r2SCAN+rVV10 predicts that LuMg (110)/NaMgF3 (010) (remark: this method failed a lab check: work of separation) has a work of separation of 0.898 J/m^2. r2SCAN+rVV10 predicts that C2/m NbAs2(10-1) on Fm-3m LaP(100) (remark: this method failed a lab check: work of separation) has a work of separation of 0.871 J/m^2. r2SCAN+rVV10 with HSE06 band edges gives Ta3N5 (110) covered by Cs2PtC2 (10-10) a ΔEv (film relative to the substrate) of 2.26 eV and a ΔEc (film relative to the substrate) of 1.54 eV. r2SCAN+rVV10 with HSE06 band edges gives a CuAu3 (111) contact on BiGaO3 (010) (remark: this method failed a lab check: a barrier's change between two metals on one substrate) a Schottky barrier to the conduction band of 1.63 eV and a Schottky barrier to the valence band of 1.31 eV. r2SCAN predicts that La2Pd4Ge3As(001) surface (#99) has a surface energy γ of 1.09 J/m^2. r2SCAN+rVV10 gives SrTe (100)/CuInS2 (110) a work of separation of 0.478 J/m^2, a minimum interfacial distance of 2.77 Å and an interfacial dipole of -1.44 eV. r2SCAN predicts that Sn5O2(PO4)2 (#2) has a net magnetic moment μ of 0.00 μB/atom. r2SCAN+rVV10 predicts that Ir (111)/antifluorite-type Na2O (110) has a vertical distance across the interface of 2.31 Å. r2SCAN+rVV10 gives Na (100)/RbI (100) (remark: this method failed a lab check: work of separation) a work of separation of 0.141 J/m^2. r2SCAN+rVV10 with HSE06 band edges gives a ZrTe2 (0001) contact on TlF (001) (remark: this method failed a lab check: a barrier's change between two metals on one substrate) a Schottky barrier to the conduction band of 2.31 eV and a Schottky barrier to the valence band of 1.19 eV. r2SCAN+rVV10 predicts that Fm-3m Ag(100) on P-3m1 La2O2Se(0001), fit 3 (remark: this method failed a lab check: work of separation) has a work of separation of 0.775 J/m^2. HSE06 + spin-orbit coupling gives the InAs/In0.875Al0.125P0.6875Sb0.3125 interface grown on GaSb(001) a ΔEc (second layer relative to the first layer) of 0.584 eV, a ΔEv (first layer relative to the second layer) of -0.127 eV, a calculated energy gap of the first layer of 0.263 eV and a calculated energy gap of the second layer of 0.720 eV. r2SCAN+rVV10 gives Pt (110)/Mo2C (101) a work of separation of 5.31 J/m^2, a minimum interfacial distance of 2.10 Å and a contact potential across the interface of 1.43 eV. r2SCAN+rVV10 predicts that TiGa3 (001)/Bi2TeO5 (100) has a minimum interfacial distance of 1.88 Å and an interfacial dipole of 0.734 eV. r2SCAN+rVV10 predicts that AlInP2 (100) [zincblende (110)]/BAsO4 (100), coincidence cell 2 has a work of separation of 0.750 J/m^2, a minimum interfacial distance of 1.61 Å and an interfacial dipole of -0.797 eV. r2SCAN+rVV10 gives Co (0001)/rhombohedral perovskite-type LaAlO3 (11−20) (remark: this method failed a lab check: a work of adhesion's change between two substrates) a work of separation of 1.37 J/m^2, a work of adhesion Wad (at most 2γ_metal) of 1.37 J/m^2 and a wetting angle of 118 °.